Calculated properties

baddeleyite-type hafnium(IV) oxide, complex of a vacancy on the O sublattice and an Al-for-Hf substitution, charge -1, on the O site with 4 Hf at 2.14 to 2.25 Å, atom: Hf with 6 O at 2.06 to 2.24 Å, 2.1 Å from the defect by PBEsol ΔSCF on r2SCAN geometries (remark: such values missed their lab check, which had only other elements; the frozen core may make Hf's shifts 10 to 20% too large) -> core-level Hf 4f binding-energy shift (relative to the perfect crystal) -0.84 eV
gas-phase silylation reaction CoCl2 + SiH4 → Co(SiH3)Cl + HCl by CCSD(T)//ωB97X-D3(BJ) (remark: not checked against measurements; the saddle lies below the separated products; its basis overbinds saddles with such heavy atoms, so the barrier is probably too low) -> activation enthalpy at 298 K (from separated reactants, quartet path) 136.3 kJ/mol
reaction Mo(C6H6)(CO)3(g) + 3/2 (CH3)2NNH2(g) → Mo(s) + C6H6(g) + 3/2 HN(CH3)2(g) + 3/2 CO2(g) + 3/2 HCN(g) by r2SCAN+rVV10//rev-vdW-DF2 (remark: this method missed its lab check, putting depositions too far uphill) -> electronic reaction energy -0.34 eV, reaction free energy with each gas at 1 bar (200 °C) -2.54 eV, reaction free energy with each gas at 1 bar (300 °C) -2.96 eV, reaction free energy with each gas at 1 bar (400 °C) -3.38 eV
pristine Cu(110), reaction H2 → H* + H*, 1.08 nm² cell by rev-vdW-DF2//r2SCAN+rVV10 (remark: not checked against measurements) -> reaction energy (from the separated reactants to the adsorbed products) -0.31 eV
hydrogenated amorphous silicon carbonitride (SiCN:H) with 39% H (modelled as Si36N22C28H54), reaction Si-H + HCl → Si-Cl + H2 of one molecule with one Si-H bond, at one 1.49 Å bond picked as typical, with the attacked Si bonded to 2 H and 2 C, and the leaving H to 1 Si by r2SCAN on r2SCAN+rVV10 geometries (remark: the same calculation in r2SCAN+rVV10 missed its lab check on reaction energies; the glass is a bond-switching model) -> reaction energy (from the free gas and the empty glass, with the by-product removed to the gas, negative if favourable) -0.78 eV
wurtzite ZnO (P63mc), Zr on Zn's site, charge +2, no free-carrier scattering, 1e20 defects/cm³, averaged over directions by PBEsol (partly with r2SCAN force constants) + T-matrix and Boltzmann transport (remark: the same calculation in r2SCAN missed its lab check on dopants that give free carriers; the defect's scattering is probably a little low; the change in the bonds probably reaches beyond the atoms calculated) -> lattice thermal conductivity at 300 K (free paths limited by boundaries to 20 nm) 8.64 W/(m K), lattice thermal conductivity at 300 K (free paths limited by boundaries to 100 nm) 15.3 W/(m K), lattice thermal conductivity at 300 K (free paths limited by boundaries to 1000 nm) 22.7 W/(m K)
a-SiO2 with an OH site density of 4.1 sites/nm², reaction O-H* + MoO2Cl2 → O-MoO2Cl* + HCl at a full inhibitor layer of trimethoxy(propyl)silane (bound by Si(nPr)(OMe)3 + H* → SiC5H13O2* + CH4O; 2.8 per nm²), 1.45 nm² cell, gas at 10 Pa by transition-state theory on optB88-vdW//r2SCAN+rVV10 (remark: not checked against measurements; one patch of a glass that a learned potential made; the slab has a lower form; with estimated vibrations) -> log10 of the net rate per site in s⁻¹, ignoring competing reactions (250 °C) -10.2, log10 of the net rate per site in s⁻¹, ignoring competing reactions (400 °C) -8.2, log10 of the net rate per site in s⁻¹, ignoring competing reactions (550 °C) -6.9
H at the Σ5 [001] symmetric tilt grain boundary with (210) boundary plane in fcc Rh, interstitial, 1.24 solute atoms per nm² by PBEsol + Landauer transport (remark: the same calculation in r2SCAN missed its lab check on pure metals' clean boundaries; may not be converged) -> specific resistance added to the clean boundary's -0.002 fΩ m², specific resistance 0.315 fΩ m², mean electron reflection probability 42.5 %, Landauer conductance per area 1.346 ×10¹⁵ S/m²
dimerized Si0.5Ge0.5(100) (2×1) with one Cl adsorbed on every dimer atom, recoil ejection of Cl from the surface, kick along the outward normal to the Cl atom, which has 1 Cl-Si bond to the surface and lies 0.11 Å below the highest atom, 1.22 nm² cell at 0 K by PBEsol on r2SCAN geometries (remark: not checked against measurements) -> frozen-atom removal energy (to take neutral Cl far away with every atom frozen) 4.34 eV
gas-phase dissociative ionization e⁻ + HNMe2 → NHMe⁺ (rearranged) + CH3 + 2 e⁻, parent molecule: dimethylamine by B2GP-PLYP-D3(BJ)//ωB97X-D3(BJ) (remark: this method's mean absolute error is over its lab check's limit) -> thermochemical threshold energy at 0 K 9.29 eV
otherwise H-terminated Si(001)-2×1, gain peak (mostly the symmetric Si-H stretch of SiH3 bonded to Ge) in the infrared difference spectrum (after less before, reacting groups only, field normal to the surface, 20 cm-1 line width) of the step SiH3Cl(g) → SiH3* + Cl* (at the two atoms of one dimer (bare Ge and bare Ge)), 2.4 nm² cell by r2SCAN+rVV10 (remark: not checked against measurements; this method's intensities are noisy on Si and Ge, and weak ones by twofold or more; the product may have lower forms) -> infrared intensity gained (per cell, as that of one line of the same height) 16 km/mol
amorphous WO3 slab with a surface OH density of 4.1 per nm², modeling the native oxide on tungsten, bis(acetylacetonato)dioxomolybdenum adsorbed, 1.46 nm² cell by transition-state theory on rev-vdW-DF2//r2SCAN+rVV10 (remark: not checked against measurements; one patch of a glass that a learned potential made) -> Arrhenius activation energy of molecular desorption (250 °C) 1.23 eV, log10 of the rate constant of molecular desorption in s⁻¹ (150 °C) 5.0, log10 of the rate constant of molecular desorption in s⁻¹ (250 °C) 7.8, log10 of the rate constant of molecular desorption in s⁻¹ (350 °C) 9.7, log10 of the rate constant of molecular desorption in s⁻¹ (450 °C) 11.0